Calculated properties

ordered MgSiAs0.5P1.5 (C2, monoclinic); the study of doping limits (r2SCAN, against HSE06's band edges); n-type doping limit below the conduction band minimum: -0.28 eV; p-type Fermi-level pinning energy above the valence-band maximum: 0.31 eV; higher of the two doping limits, each measured into the gap from its band edge: 0.31 eV
Bi3InTe6 (R3m); the study of doping limits (r2SCAN+rVV10, against HSE06's band edges); n-type doping limit below the conduction band minimum: -0.17 eV
Al2Zn3Te6 (R3, rhombohedral); the study of doping limits (r2SCAN, against HSE06's band edges); n-type doping limit below the conduction band minimum: 1.051 eV; p-type Fermi-level pinning energy above the valence-band maximum: 0.42 eV
GaCu2BSe4 (I-4, tetragonal); the study of doping limits (r2SCAN, against HSE06's band edges); n-type doping limit below the conduction band minimum: 1.42 eV; p-type Fermi-level pinning energy above the valence-band maximum: -0.45 eV
Ti2Al5NaO12 (Pbam, orthorhombic); the study of doping limits (r2SCAN, against HSE06's band edges); n-type doping limit below the conduction band minimum: 0.27 eV; p-type Fermi-level pinning energy above the valence-band maximum: 1.75 eV
Na2ZnPO5H (P21/c, monoclinic); the study of doping limits (r2SCAN, against HSE06's band edges); n-type doping limit below the conduction band minimum: 1.60 eV; p-type Fermi-level pinning energy above the valence-band maximum: 1.79 eV
orthorhombic ZnGeN2; the study of doping limits (r2SCAN, against HSE06's band edges); n-type doping limit below the conduction band minimum: -0.01 eV; p-type Fermi-level pinning energy above the valence-band maximum: 1.24 eV; higher of the two doping limits, each measured into the gap from its band edge: 1.24 eV
GaCdON (Pca21, orthorhombic); the study of doping limits (r2SCAN+rVV10, against HSE06's band edges); n-type doping limit below the conduction band minimum: -1.14 eV; p-type Fermi-level pinning energy above the valence-band maximum: 1.69 eV
PbGe3S4 (Pm, monoclinic); the study of doping limits (r2SCAN+rVV10, against HSE06's band edges); n-type doping limit below the conduction band minimum: 0.604 eV
BaSm4Si3O12Se (P63); the study of doping limits (r2SCAN, against HSE06's band edges); n-type doping limit below the conduction band minimum: 1.32 eV; p-type Fermi-level pinning energy above the valence-band maximum: 1.68 eV
pyrochlore Nb2Ca2O7; the study of doping limits (r2SCAN, against HSE06's band edges); n-type doping limit below the conduction band minimum: 0.44 eV; p-type Fermi-level pinning energy above the valence-band maximum: 0.85 eV
GaCd2CuS4 (Cm, monoclinic); the study of doping limits (r2SCAN, against HSE06's band edges); n-type doping limit below the conduction band minimum: 0.41 eV; p-type Fermi-level pinning energy above the valence-band maximum: 0.23 eV; lower of the n-type and p-type doping limits: 0.23 eV
low-temperature argyrodite Cu8GeS6; the study of doping limits (r2SCAN, against HSE06's band edges); n-type doping limit below the conduction band minimum: 0.99 eV; p-type Fermi-level pinning energy above the valence-band maximum: 0.12 eV; lower of the n-type and p-type doping limits: 0.12 eV
ordered MgSe0.5S0.5 (P-4m2, tetragonal); the study of doping limits (r2SCAN+rVV10, against HSE06's band edges); n-type doping limit below the conduction band minimum: -0.74 eV; p-type Fermi-level pinning energy above the valence-band maximum: 0.38 eV; lower of the n-type and p-type doping limits: -0.74 eV
In2CaGeN4 (I-42m, tetragonal); the study of doping limits (r2SCAN, against HSE06's band edges); n-type doping limit below the conduction band minimum: -1.25 eV; p-type Fermi-level pinning energy above the valence-band maximum: 1.78 eV; higher of the two doping limits, each measured into the gap from its band edge: 1.78 eV
ZnLiPS4 (I-4, tetragonal); the study of doping limits (r2SCAN, against HSE06's band edges); n-type doping limit below the conduction band minimum: 2.07 eV; p-type Fermi-level pinning energy above the valence-band maximum: 0.95 eV; higher of the two doping limits, each measured into the gap from its band edge: 2.07 eV